α-Al$_{2}$O$_{3}$ (space group R$\bar{3}$c, No. 167), La$_{Al}$–O$_{i}$ complex, charge +2, spin 1, about C1 symmetry, nucleus: O with 3 Al at 1.88 to 2.01 Å and 1 O at 2.10 Å, with the most spin / r2SCAN on HSE06 geometries (remark: in a test radical the isotropic part was over 25% off the all-electron value) / isotropic ¹⁷O hyperfine coupling a -41.1 MHz / axial ¹⁷O hyperfine coupling b (A∥ = a + 2b) -41.4 MHz
m-ZrO$_{2}$, Ca$_{Zr}$–V$_{O}$ complex, charge +1, spin 1/2, on the O site with 3 Zr at a mean 2.09 Å, about C1 symmetry, nucleus: O with 2 Zr at 1.98 to 2.08 Å and 1 Ca at 2.27 Å, 2.83 Å from the atom with the most spin / DFT-HSE06 (remark: this charge is never the stable one) / isotropic ¹⁷O hyperfine coupling a -5.84 MHz / axial ¹⁷O hyperfine coupling b (A∥ = a + 2b) -5.44 MHz / quadrupole coupling eQVzz/h of ¹⁷O 1.36 MHz / field-gradient asymmetry η 0.56 / net spin on the atom (in its Voronoi cell) 0.030 electrons / net s spin on the atom (in its PAW sphere) 0.001 electrons